DFT results

Nb₂Te₃ (space group C2/m), (010) surface, 7.3 Å thick by GGA-PBEsol => mean NN distance 2.690 Å, separation of the film's two opposite outermost atomic planes 6.378 Å, shortest interatomic contact 2.585 Å
Mn5Si3-type Zr₅Si₃ (space group P6₃/mcm) by GGA-PBEsol => DOS near EF (about ±0.4 eV) 0.517 states/eV per atom
AgCu₁₉ (space group P-1), Ni_Cu (site 9 of 10), on 1 of 38 sublattice sites by MS1 (remark: doubtful: it includes the strain energy of another functional's geometry) => ΔE_sub 0.10 eV
CaNbBi₂O₈ (space group Cmmm), (010) surface, 10.7 Å thick by HSE12 => DOS near EF (about ±0.2 eV) 0.084 states/eV per atom
Ca₂LuSbO₆ (space group R-3), (11-20) surface, 8.6 Å thick by HSE => computed smallest direct gap 3.834 eV
mitrofanovite Pt3Te4 (space group R-3m), Re substituting for Pt (next to 3 Pt and 3 Te), 1 in 12 by r²SCAN+SOC => DOS near EF (about ±0.4 eV) 0.351 states/eV per atom
K3Cu3As2 (space group R-3m), neutral Cu-on-As antisite, 32-atom cell, from the pure elements by HSE (remark: doubtful: it includes the strain energy of another functional's geometry) => E_f 3.66 eV
Cr (space group Im-3m) by HSE12s => DOS near EF (about ±0.2 eV) 0.408 states/eV per atom, Fermi velocity averaged over the Fermi surface 7.526 10⁵ m/s
CdAlSbSe (space group R3m), (11-20) surface, 6.5 Å thick by r²SCAN+D4 => ionization potential (IP) 5.48 eV
V₂Cr₃ (space group I4/mmm) by DFT-LDA => DOS near EF (about ±0.4 eV) 0.769 states/eV per atom
YMn₂O₆ (space group P-31m), Zn_Mn, on 1 of 6 sublattice sites by GGA-PBEsol => DOS near EF (about ±0.4 eV) 0.487 states/eV per atom, spin polarization P close to the Fermi level 95.64 %, total magnetic moment per cell 10 μ_B, maximum local spin moment 1.960 μ_B
MgMnRhPt (space group F-43m) by DFT-LDA => computed bandgap 0.00 eV
Hf₃ZrC₂N₂ (space group R3m), (11-20) surface, 8.1 Å thick by r²SCAN+SOC => DOS near EF (about ±0.2 eV) 0.296 states/eV per atom
Ti₂PdN (space group P6₃/mmc), (11-20) surface, 7.4 Å thick by HSE => DOS near EF (about ±0.2 eV) 0.536 states/eV per atom
Hf2PtSi2 (space group P4/mbm), (100) surface, 9.5 Å film by r²SCAN+SOC => DOS near EF (about ±0.2 eV) 0.387 states/eV per atom
TiVMo₂O₁₀ (space group P4), Nb_Mo, on 1 of 4 sublattice sites by N12 => computed largest energy gap near the Fermi level 1.112 eV, computed gap between the highest occupied and lowest unoccupied levels 0.000 eV
CaGa₄O₇ (space group C2/c), Ti_Ga (site 2 of 2), on 1 of 8 sublattice sites by r²SCAN+D3(BJ) => total magnetic moment per cell 0.944 μ_B, maximum local spin moment 0.576 μ_B
Sr₄PBiO (space group I4mm), Sb_Bi, on 1 of 5 sublattice sites by B1WC => computed largest energy gap near the Fermi level 1.799 eV, computed gap between the highest occupied and lowest unoccupied levels 1.799 eV
MgNbRuAl (space group F-43m), (110) surface, 13.3 Å thick by HISS => computed bandgap 0.00 eV
Sc₈C₃NS₃ (space group R-3m), Y_Sc (6-fold site), on 1 of 16 sublattice sites by HSE => ΔE_sub 0.64 eV
Ce₂S₃, (001) surface slab, approx. thickness 8 Å, Se instead of the outermost S by GGA-PBEsol => magnetic moment per atom 0.39 μ_B/atom
ScHfRhCo (space group F-43m) by GGA-PBEsol (remark: without LO-TO splitting) => top zone-centre optical mode 246 1/cm
Ca3Mg3In2Ga, (10-10) film, about 14 Å thick (on the ordered crystal's own axes), with Sr for the outermost Ca by WC (remark: doubtful) => DOS near EF (about ±0.2 eV) 0.621 states/eV per atom
Zr₂NiAsP (space group P6₃/mmc) by r²SCAN => DOS near EF (about ±0.4 eV) 0.264 states/eV per atom
Ti₃Ir₂Zn₃ (space group P-62m), Zn_Ti (q = 0), periodic cell with 24 atoms by r²SCAN => average outward relaxation of the first-neighbor shell around the defect 0.014 Å, largest atomic shift in the host crystal 0.069 Å
BaSn₂O₃ (space group Imma), (001) surface, 15.4 Å thick by HSE12 => ionization potential (IP) 4.78 eV
CuInTe₂ (space group R3m), Te_In (q = 0), 28-atom cell, chemical potentials of the pure elements by GGA-PBEsol => E_f 1.52 eV
Zr₃NbCu₂ (space group P4/mmm), (110) surface, 9.3 Å thick by GGA-PBEsol => surface energy 1.79 J/m^2
Hf₂ZrIr₉ (space group P4/mmm), Na_Hf, on 1 of 4 sublattice sites by r²SCAN => DOS near EF (about ±0.4 eV) 0.798 states/eV per atom
Yb₄Rh₇Ge₆ (space group Im-3m) by GGA-PBEsol => spin polarization P close to the Fermi level -22.91 %, maximum local spin moment 0.227 μ_B
CuAl₂O₄ (space group Fd-3m), Bi_Cu, on 1 of 4 sublattice sites by GGA-PBEsol => DOS near EF (about ±0.4 eV) 0.419 states/eV per atom, spin polarization P close to the Fermi level -62.07 %, total magnetic moment per cell 2 μ_B, maximum local spin moment 0.546 μ_B
V₅Au (space group Cmmm), (100) surface, 8.7 Å thick by HSE => DOS near EF (about ±0.2 eV) 0.758 states/eV per atom